When Tl<sub>2</sub>SnCl<sub>6</sub> in Fm-3m (+1.5% (001) biaxial strain) is calculated with LDA, the m<sub>e</sub>* is 0.35 m0.
We ran PBEsol on GeSc<sub>2</sub>Te<sub>4</sub> in I-4 (cell parameters taken from GeIn<sub>2</sub>Te<sub>4</sub>) and found that its m<sub>e</sub>* is 0.74 m0.
When chalcopyrite ZnSiP2 in I-42d (-0.8% biaxial strain in the (001) plane) is calculated with PBEsol (remark: doubtful), the m<sub>e</sub>* is 0.31 m0. As measured, unstrained ZnSiP2 (I-42d) has an electron mass of 0.11 m_e.
We ran PBEsol on SrCa<sub>2</sub>In<sub>2</sub>As<sub>4</sub> in P1 (P1 ordering) (remark: doubtful: the gap is so narrow that the bands may be inverted) and found that its m<sub>e</sub>* is 0.29 m0.
When ordered Cd<sub>0.5</sub>Zn<sub>0.25</sub>Hg<sub>0.25</sub>Te in Pmm2 is calculated with r2SCAN, the m<sub>e</sub>* is 0.07 m0.
We ran PBEsol+D3(BJ) on C10H14N4O3 in P-1 (at 2 GPa) and found that its m<sub>e</sub>* is 1.55 m0.
When C<sub>12</sub>H<sub>4</sub>P<sub>2</sub>Se<sub>2</sub> in P-1 is calculated with LDA (remark: doubtful), the m<sub>e</sub>* is 1.66 m0.
We ran PBEsol on Cd4MgSTe4 in Cm and found that its m<sub>e</sub>* is 0.09 m0.
We ran rVV10 on C<sub>12</sub>H<sub>12</sub>Se<sub>4</sub> in C2/m (pressure: 4.5 GPa) and found that its m<sub>e</sub>* is 0.77 m0.
We ran r2SCAN on Zn2SeO in P-4m2 and found that its m<sub>e</sub>* is 0.13 m0.
When C10H24P2O4 in C2/m is calculated with r2SCAN+D3(BJ), the m<sub>e</sub>* is 1.94 m0.
When Ba3MgTa2O9 in P-3m1 (at 3 GPa) is calculated with HSE06, the m<sub>e</sub>* is 0.66 m0.
We ran rev-vdW-DF2 on ZrMo2O8 in C2/m (-1.6% uniaxial strain along [001]) and found that its m<sub>e</sub>* is 1.00 m0.
When MgBeGe2P4 in I-4 is calculated with HSE06, the m<sub>e</sub>* is 0.44 m0.
When In<sub>2</sub>Zn<sub>2</sub>O<sub>5</sub> in P-3m1 is calculated with TASK, the m<sub>e</sub>* is 0.27 m0.
When POF in P2<sub>1</sub> ([001] axis strained uniaxially by +3.6%) is calculated with GLLB-SC (remark: doubtful: the cell may not be fully relaxed), the m<sub>e</sub>* is 1.76 m0.
When Ag2ZnSiS4 in Pc is calculated with r2SCAN, the m<sub>e</sub>* is 0.22 m0.
When CH<sub>7</sub>N<sub>7</sub>O<sub>4</sub> in Pc (-2% (001) biaxial strain) is calculated with HISS (remark: doubtful), the m<sub>e</sub>* is 5.35 m0.
We ran PBEsol on MgLaAlO4 in Aem2 and found that its m<sub>e</sub>* is 0.44 m0.
We ran r2SCAN on ordered Hg<sub>0.375</sub>Cd<sub>0.625</sub>S<sub>0.875</sub>Se<sub>0.125</sub> in P3m1 (cell parameters taken from Hg<sub>3</sub>Zn<sub>5</sub>S<sub>7</sub>Se) and found that its m<sub>e</sub>* is 0.11 m0.
We ran r2SCAN+rVV10 on ordered In<sub>0.4</sub>Sc<sub>0.2</sub>Al<sub>0.4</sub>N in I-4m2 and found that its m<sub>e</sub>* is 0.23 m0.
We ran r2SCAN on ordered CsAuSe<sub>0.5</sub>S<sub>2.5</sub> in C2 and found that its m<sub>e</sub>* is 0.62 m0.
We ran r2SCAN+D3(BJ) on C<sub>16</sub>H<sub>4</sub>Cl<sub>4</sub>N<sub>4</sub> in P-1 (pressure: 1 GPa) and found that its m<sub>e</sub>* is 2.11 m0.
When BaMgF<sub>4</sub> in Cmcm ([010] axis strained uniaxially by +1%) is calculated with PBEsol, the m<sub>e</sub>* is 0.50 m0.